DFT results

rhombohedral CaBi2S4 (space group R-3m, rhombohedral) was studied in LDA, where its mean electron mass equals 0.25 electron masses.